formula, case, method, remark, result
pristine Mo(110), "reaction OctPO3H2 → C8H18O3P* + H* (by O-H scission; OctPO3H2 = octylphosphonic acid), 1.54 nm² periodic slab, gas held at 10 Pa", transition-state theory on optB88-vdW//r2SCAN+rVV10, r2SCAN+rVV10 missed its lab check on sticking probabilities; crowded by its periodic images, "log10 of net reaction events per site per second at 150 °C, disregarding competing reactions 4.3; log10 of net reaction events per site per second at 250 °C, disregarding competing reactions 4.2; log10 of net reaction events per site per second at 350 °C, disregarding competing reactions 4.2; log10 of net reaction events per site per second at 450 °C, disregarding competing reactions 4.1"
pristine W(110), "reaction MoO2Cl2 → MoO2Cl* + Cl* at a full inhibitor layer of acetic acid (bound by AcOH → C2H3O2* + ½ H2; 7.4 per nm²), 1.48 nm² periodic slab, gas held at 10 Pa", transition-state theory on r2SCAN+rVV10, "not checked against measurements; from a constrained structure, not a true saddle; the adsorbed precursor is ionized, so this holds only at about one per cell; the inhibitors move aside, over an unknown barrier; the product can fall back, so it assumes a further step that takes 1 s; with estimated vibrations", "log10 of net reaction events per site per second at 250 °C, disregarding competing reactions -18.3; log10 of net reaction events per site per second at 400 °C, disregarding competing reactions -17.4; log10 of net reaction events per site per second at 550 °C, disregarding competing reactions -16.8"
β-Si3N4(0001) with 6.0 OH/nm² and 6.0 NH/nm², "reaction N-H* + Ru(dmpd)2 → N-Ru(dmpd)* + Hdmpd (Ru(dmpd)2 = bis(2,4-dimethylpentadienyl)ruthenium), 1.50 nm² periodic slab, gas held at 10 Pa", transition-state theory on optB88-vdW//r2SCAN+rVV10, r2SCAN+rVV10 missed its lab check on sticking probabilities; a higher saddle may lie on the way; the slab has a lower form; with estimated vibrations, "log10 of net reaction events per site per second at 150 °C, disregarding competing reactions -15.3; log10 of net reaction events per site per second at 250 °C, disregarding competing reactions -12.6; log10 of net reaction events per site per second at 350 °C, disregarding competing reactions -10.7; log10 of net reaction events per site per second at 450 °C, disregarding competing reactions -9.3"
amorphous SiO2 with 4.1 OH per nm², "reaction O-[C5H13O2Si]* + RuCp2 → O-Ru(C5H5)* + [C5H13O2Si]C5H5 (RuCp2 = bis(cyclopentadienyl)ruthenium) at a full inhibitor layer of trimethoxy(propyl)silane (bound by Si(nPr)(OMe)3 + H* → SiC5H13O2* + CH4O; 2.8 per nm²), less one molecule per cell,, 1.45 nm² cell, gas at 10 Pa", transition-state theory on ωB97M-V//r2SCAN+rVV10, "not checked against measurements; a higher saddle may lie on the way; from a constrained structure, not a true saddle; one patch of a glass that a learned potential made; the separated products may be too high; the slab has a lower form; with estimated vibrations", "log10 of net reaction events per site per second at 150 °C, disregarding competing reactions -38.2; log10 of net reaction events per site per second at 250 °C, disregarding competing reactions -31.0; log10 of net reaction events per site per second at 350 °C, disregarding competing reactions -26.2"
clean TiN(100) surface, "reaction Hf(NMe2)4 → Hf(NMe2)3* + NMe2* (Hf(NMe2)4 = tetrakis(dimethylamido)hafnium), 1.16 nm² periodic slab, gas held at 10 Pa", transition-state theory on optB88-vdW//r2SCAN+rVV10, "r2SCAN+rVV10 missed its lab check on sticking probabilities; crowded by its periodic images; the product can fall back, so it assumes a further step that takes 1 s; with estimated vibrations", "log10 of net reaction events per site per second at 150 °C, disregarding competing reactions -7.8; log10 of net reaction events per site per second at 250 °C, disregarding competing reactions -6.6; log10 of net reaction events per site per second at 350 °C, disregarding competing reactions -5.8; log10 of net reaction events per site per second at 450 °C, disregarding competing reactions -6.0"
bare Ru(0001), "reaction Hf(NO3)4 → HfN4O11* + O* (in which further bonds part too), 1.01 nm² cell, gas at 10 Pa", transition-state theory on rev-vdW-DF2//r2SCAN+rVV10, this method missed its lab check on sticking probabilities; an upper limit; no saddle was found; other bonds change too, "log10 of net reaction events per site per second at 150 °C, disregarding competing reactions 4.1; log10 of net reaction events per site per second at 250 °C, disregarding competing reactions 4.0; log10 of net reaction events per site per second at 350 °C, disregarding competing reactions 4.0; log10 of net reaction events per site per second at 450 °C, disregarding competing reactions 4.0"
hydroxylated m-ZrO2(-111) slab carrying 4.5 bridging OH per nm², "reaction Ru(tmm)(CO)3 → Ru(tmm)(CO)2* + CO (Ru(tmm)(CO)3 = tricarbonyl(trimethylenemethane)ruthenium) at a full inhibitor layer of trimethoxy(propyl)silane (bound by Si(nPr)(OMe)3 + H* → SiC5H13O2* + CH4O; 2.3 per nm²), less one molecule per cell,, 1.33 nm² periodic slab, gas held at 10 Pa", transition-state theory on HSE06-D3(BJ)//r2SCAN+rVV10, not checked against measurements; with estimated vibrations, "log10 of net reaction events per site per second at 150 °C, disregarding competing reactions -10.2; log10 of net reaction events per site per second at 250 °C, disregarding competing reactions -7.7; log10 of net reaction events per site per second at 350 °C, disregarding competing reactions -6.5"
a-Al2O3 slab with 7.2 surface OH per nm², "reaction SiMe2Cl2 → SiMe2Cl* + Cl* (SiMe2Cl2 = dichlorodimethylsilane), 1.11 nm² periodic slab, gas held at 10 Pa", transition-state theory on ωB97M-V//r2SCAN+rVV10, "r2SCAN+rVV10 missed its lab check on sticking probabilities; a lower path may exist; a product has no bond to the surface, and might desorb; one patch of a glass that a learned potential made; the product can fall back, so it assumes a further step that takes 1 s; the slab has a lower form; with estimated vibrations", "log10 of net reaction events per site per second at 150 °C, disregarding competing reactions -4.9; log10 of net reaction events per site per second at 250 °C, disregarding competing reactions -4.1; log10 of net reaction events per site per second at 350 °C, disregarding competing reactions -3.6; log10 of net reaction events per site per second at 450 °C, disregarding competing reactions -4.0"